Calculated properties

r²SCAN run on TlInGa2F8 in P-3m1 finished: electron band mass = 0.80 m₀
r²SCAN run on Mg16GaAl12 in R3m finished: Ga 4s electron count per atom (filled states) = 1.5, Ga 4s-band center vs. E_F (occupied states) = -5.37 eV, Ga 4p electron count per atom (filled states) = 2.4, Ga 4p-band center vs. E_F (occupied states) = -3.51 eV, Al 3p electron count per atom (filled states) = 3.0, Al 3p-band center vs. E_F (occupied states) = -3.30 eV
HSE run on KPuSn2Cl8 in P-1 finished: theoretical lowest direct bandgap = 3.35 eV
r2SCAN+U run on Ba2Ni3F10 in C2/m finished: modulus of elasticity in shear = 35.0 GPa, modulus of elasticity in tension = 91.8 GPa, Poisson's ratio ν = 0.31, crystallographic density D_x = 5.31 g/cm3, bulk modulus −V(∂P/∂V) = 79.6 GPa, A^U = 0.31
r²SCAN run on KH3PO3F in P21/c finished: energy above the ground-state hull = 14 meV atom⁻¹, cohesion energy = 4.06 eV/atom, crystallographic density D_x = 2.09 g/cm3
r²SCAN run on CrMn2Fe in P4/mmm finished: elastic modulus c11 = 229 GPa, elastic modulus c12 = -3.2 GPa, elastic modulus c13 = 78.2 GPa, elastic modulus c33 = 238 GPa, elastic modulus c44 = 128 GPa, elastic modulus c66 = 67.9 GPa
r2SCAN+rVV10 run on antiperovskite Rb3AuO in Pm-3m finished: closest Rb–O contact distance = 2.73 Å, closest Rb–Au contact distance = 3.85 Å
r²SCAN run on CaRuIrP2 in P3221 finished: colour parameter L* = 74, a* value = -2, CIELAB yellow-blue coordinate b* = -1, colour coordinate C* (CIELAB) = 3
r²SCAN run on V2MoB6 in P6/mmm finished: Mo NQCC (absolute value) = 2.46 MHz, highest nuclear quadrupole resonance frequency of molybdenum = 0.739 MHz, zz component of the B electric-field-gradient tensor in its principal axis system = 0.27 ×10²¹ V/m², electric field gradient asymmetry η at the boron nucleus = 0.62, B NQCC (absolute value) = 0.270 MHz, highest nuclear quadrupole resonance frequency of boron = 0.143 MHz
r²SCAN run on La2Rh6As3 in P-62m finished: magnetic polarization J = 0.051 T, spin polarization at E_F = 59 %
r²SCAN run on Nb2CoNi3 in P63/mmc finished: site-projected magnetic moment of Nb = 0.23 Bohr magnetons, site-projected magnetic moment of Co = 1.59 Bohr magnetons, site-projected magnetic moment of Ni = 0.35 Bohr magnetons
r2SCAN+rVV10 run on CsCoS2 in C2/m finished: atomic volume = 27 Å³ per atom
r2SCAN+rVV10 run on CdAlSbPo in R3m finished: Bader partial charge averaged over Cd sites = 0.42 e, Bader partial charge averaged over Al sites = 1.75 e, Bader partial charge averaged over Sb sites = -1.42 e, Bader partial charge averaged over Po sites = -0.75 e
r²SCAN run on LaPd2SiP in I4mm finished: plasma frequency ω_p = 4.59 eV, RMS Fermi velocity = 6.20 ×10⁵ m/s, ρλ = 14.7 ×10⁻¹⁶ Ω m², smallest principal plasma frequency = 4.18 eV, highest plasma frequency ω_p in any direction = 5.31 eV, ρλ along the most favorable axis = 11.9 ×10⁻¹⁶ Ω m²
r²SCAN run on AgTiF5 in Immm finished: electron band mass = 3.10 m₀
r2SCAN+U shifted to the HSE06 gap run on Mg30MnNbO32 in P4/mmm finished: n_o(589 nm) = 1.77, refractive index n_c at 589 nm = 1.76